* Ru5Ir [P-62m]: r²SCAN nearest-neighbour spacing d(Ru–Ru) 2.65 angstrom, Ru–Ir nearest-neighbor distance 2.66 angstrom
* tetragonal ScMg5Ag4 [P4/mmm]: r²SCAN Mg–Ag nearest-neighbor distance 2.85 angstrom, Sc–Mg nearest-neighbor distance 3.23 angstrom
* monoclinic CaMg(AsO4)F [C2/c]: r²SCAN As–O nearest-neighbor distance 1.69 angstrom, Mg–F nearest-neighbor distance 1.91 angstrom, Ca–F nearest-neighbor distance 2.24 angstrom
* rhombohedral SrBi2ZrO6 [R3]: r²SCAN Zr–O nearest-neighbor distance 2.05 angstrom, Bi–O nearest-neighbor distance 2.21 angstrom, Sr–O nearest-neighbor distance 2.42 angstrom
* orthorhombic Sc5ZrCo6 [Cmmm]: r²SCAN Sc–Co nearest-neighbor distance 2.71 angstrom, Zr–Co nearest-neighbor distance 2.71 angstrom
* orthorhombic Ba3BP3O12 [Ibca]: r²SCAN B–O nearest-neighbor distance 1.45 angstrom, P–O nearest-neighbor distance 1.51 angstrom, Ba–O nearest-neighbor distance 2.65 angstrom
* orthorhombic ErWC2 [Pnma]: r²SCAN W–C nearest-neighbor distance 2.01 angstrom, Er–C nearest-neighbor distance 2.43 angstrom
* monoclinic NaYSn2Cl8 [P2/m]: r²SCAN+rVV10 Y–Cl nearest-neighbor distance 2.62 angstrom, Sn–Cl nearest-neighbor distance 2.71 angstrom, Na–Cl nearest-neighbor distance 2.78 angstrom
* orthorhombic Ac3As2Se [Immm]: r²SCAN+rVV10 Ac–As nearest-neighbor distance 3.15 angstrom, Ac–Se nearest-neighbor distance 3.18 angstrom
* triclinic RbGeTe3 [P-1]: r²SCAN+rVV10 Ge–Te nearest-neighbor distance 2.54 angstrom, Rb–Te nearest-neighbor distance 3.67 angstrom
* tetragonal CaRh4Sn6 [I-42m]: r²SCAN Rh–Sn nearest-neighbor distance 2.58 angstrom, Ca–Rh nearest-neighbor distance 3.23 angstrom
* monoclinic Mg8Au2Ga [C2/m]: r²SCAN Mg–Au nearest-neighbor distance 2.72 angstrom, Mg–Ga nearest-neighbor distance 2.77 angstrom
* Pu2ON [R-3m]: r²SCAN Pu–N nearest-neighbor distance 2.47 angstrom, Pu–O nearest-neighbor distance 2.49 angstrom
* tetragonal NiPt9Ga2 [P4/mmm]: r²SCAN Ni–Pt nearest-neighbor distance 2.73 angstrom, nearest-neighbour spacing d(Pt–Pt) 2.73 angstrom, Pt–Ga nearest-neighbor distance 2.76 angstrom
* Pd3Zn4 [R-3m]: r²SCAN Pd–Zn nearest-neighbor distance 2.52 angstrom
* tetragonal SrY3V4O16 [P-4m2]: r²SCAN V–O nearest-neighbor distance 1.69 angstrom, Y–O nearest-neighbor distance 2.32 angstrom, Sr–O nearest-neighbor distance 2.41 angstrom